Calculated properties

| crystal | case | functional | remark | result |
|---|---|---|---|---|
| m-HfO2 | F at the O position (FO), charge 0, spin 1/2, on the O site with 3 Hf at a mean 2.08 Å, about C1 symmetry, nucleus: Hf with 7 O at 2.05 to 2.24 Å, 3.38 Å from the atom with the most spin | DD-PBE0 on HSE06 geometries | - | net spin on the atom (in its Voronoi cell) 0.030 electrons |
| the reaction Mo(cyclo[CCHCHCHCH])(CH2CHCH2)(CO)2* → Mo(CH2CHCH2)(CO)2* + cyclo[CCHCHCHCH]* on Mo(110) | - | rev-vdW-DF2 | this method missed its lab check | activation barrier from the adsorbed reactant 0.41 eV |
| amorphous In-Zn oxide (In:Zn = 2:1) | O atom (bonded to 4 In at 2.08 to 2.28 Å), defect-free, quenched sample 2 | r2SCAN with semicore states | such values missed their lab check; a learned potential made the glass | quadrupole coupling C_Q of ¹⁷O 3.07 MHz |
| 4H-SiC | Pt at the C position (PtC), 4H, C(k) site, neutral charge state, defect concentration 1×10²⁰ cm⁻³ | HSE06 (partly with r2SCAN force constants) + T-matrix and Boltzmann transport | the same calculation in r2SCAN missed its lab check; from a small supercell, whose images affect the defect strongly | lattice thermal conductivity at 300 K (perpendicular to c) 119 W/(m K); lattice thermal conductivity at 300 K (along c) 109 W/(m K) |
| single W adatom on the Cu_0.75Al_0.25 top layer of Cu(100) | - | RPBE | not checked against measurements; the adatom is metastable, as it's lower once it enters or rearranges the surface; functionals disagree on its spin; the added element's arrangement is assumed | hopping diffusion barrier in the easiest direction 0.698 eV |
| periodic (111) heterostructure of alternating SrTiO3 and CaTiO3 perovskite layers | 3 + 1 cation layers per period, relaxed at zero stress, P1 | DD-PBE0 on r2SCAN+rVV10 geometries | not checked against measurements | theoretical band gap 3.72 eV |
| host Al-O bond close to the interface of an amorphous Al2O3 film on amorphous InGaZnO4 | 0.3 Å into the amorphous InGaZnO4 from interface 1, total charge 0, reaction: among the atoms of Al-O + H2, a step that breaks In-O, Zn-O, Zn-O and H-H and forms Zn-O, Zn-H, Zn-O and O-H | HSE06 hybrid DFT | one path at one site in one model; a more direct path may be much lower; not checked against measurements | energy of the transition state relative to the neutral site alone and H2 in the gas 2.26 eV |
| shorted metal-ferroelectric-metal structure of Pca2_1 Hf0.5Zr0.5O2(001) with Mo(110) as top and bottom electrodes | single-domain ordered alloy 8 cation planes thick, atomically sharp interfaces, body-centered cubic molybdenum strained to the film, top contact with aluminum replacing every outermost cation and 1/2 oxygen removed per replaced cation, polarization measured from cubic fluorite and directed toward that contact | TASK on r2SCAN+rVV10 geometries | the same calculation in HSE06 missed its lab check | electron barrier (interface that the polarization points away from) 1.85 eV; electron barrier (interface that the polarization points toward) 1.15 eV; hole barrier (interface that the polarization points away from) 3.47 eV; hole barrier (interface that the polarization points toward) 4.17 eV |
| amorphous InGaZnO4 | reaction In-O + H2O → In-OH + H-O of one molecule with one In-O bond, at one 2.09 Å bond picked as typical, with the attacked In bonded to 5 O, and the leaving O to 1 Ga, 1 Zn and 1 In at angles of 102° and 137° to the bond | r2SCAN+rVV10 | this method missed its lab check on reaction energies; a learned potential made the glass; other bonds change too; the search is unsure in glasses with a metal; the attacked bond doesn't fully break; the search may have missed a lower form | reaction energy (from the free gas and the empty glass, negative if favourable) 0.99 eV |
| α-cristobalite SiO2(101) with 4.9 Q³ silanols/nm² | Hf atom (in C6H20HfLaN3O2; bonded to O and 3 N) of the adsorbed product of the step La-O-H* + Hf(NMe2)4 → La-O-Hf(NMe2)3* + HNMe2 (earlier: LaCp3 binds at O-H and loses Cp as CpH, then H2O replaces the grafted group's Cp with OH, releasing CpH (twice)), θ = 0.61 nm⁻² | r2SCAN+rVV10 | the product may have lower forms | bond length Hf-O 1.88 Å; shortest bond length Hf-N 2.03 Å; longest bond length Hf-N 2.14 Å; height above the adsorbate-free surface's top heavy atom 2.1 Å |
| gas-phase dissociative electron attachment e⁻ + SiF3(StBu) → SiF2(StBu)⁻ + F | - | B2GP-PLYP-D3(BJ)//ωB97X-D3(BJ) | not checked against measurements | thermochemical threshold energy at 0 K 4.67 eV |
| N_O defect in a-Ga-Zn-O (Ga/Zn = 5/1) | for E_F at the conduction band minimum and ½N2 and ½O2 reservoirs, at the oxygen site formerly bound to gallium at 1.90 and 1.92 Å and zinc at 2.01 and 2.12 Å | HSE06 (relaxed in HSE06) | a learned potential made the glass; not checked against measurements, and a related check on crystals missed; one site in one model | formation energy (charge +1) 6.28 eV; formation energy (charge 0) 4.90 eV; formation energy (charge -1) 3.13 eV |